{"formula": "the reaction IrCl3* → IrCl2* + Cl* on Si-terminated IrSi(011) (axes b < a < c) precovered with 8.3 I per nm²", "case": "1.57 nm² cell", "xc": "harmonic transition-state theory on RPBE//rev-vdW-DF2", "remark": "the layer rearranges into a higher form than its reference, and a lower one may exist; it may split as it lands; only an estimate, as no saddle converged; may be too fast, as any rise to the separated fragments isn't counted", "log10(k_f/s⁻¹) at 200 °C": 9.2, "log10(k_f/s⁻¹) at 300 °C": 9.8, "log10(k_f/s⁻¹) at 400 °C": 10.2}
{"formula": "β-silicon nitride", "sg": "P6_3/m, no. 176", "case": "silicon-magnesium pair (SiN–MgSi), charge state -1, at the N site with 3 Si neighbors at 1.73 Å", "xc": "DFT (r2SCAN)", "remark": "such values missed their lab check; the frozen core may make Si's shifts 10 to 20% too large", "initial-state Si 2p BE shift vs. pristine bulk (one atom at 3.2 Å from the defect center, lower-valued of 2 distinct environments there) [eV]": -1.10, "Si 2p BE(defective) − BE(pristine), initial state only, single atom, higher-valued of 2 kinds of site at 3.2 Å from the defect centre [eV]": -0.92, "initial-state Si 2p core-level shift ΔE_B with respect to the perfect crystal for the atom at 3.3 Å from the defect centre [eV]": -0.90}